DFT results

Within r2SCAN+rVV10, a top Zn atom (originally bonded to 5 F) carrying 1 py (py = pyridine) on ZnF2(110) (1.65 nm² cell) is found to have a Bader charge of the Zn atom of 1.48 e, a total ligand charge from Bader analysis of 0.17 e, a displacement of the Zn atom toward the vacuum of 0.23 Å, a minimum Zn-surface bond length of 2.07 Å and a number of surface atoms still bonded to the Zn atom of 5.